Calculated properties

tetragonal CaAu$_{2}$O$_{4}$ (space group I4$_{1}$/a) by r²SCAN -> ρ$_{calc}$ 9.09 g cm⁻³, energy of cohesion 4.14 eV/atom
hexagonal RbCrBr$_{3}$ (space group P6$_{3}$/mmc) by PBE -> ρ$_{calc}$ 3.95 g cm⁻³, formation energy with respect to competing phases 76 meV/atom, energy of cohesion 2.90 eV/atom, N(E$_{F}$) 0.97 per eV per atom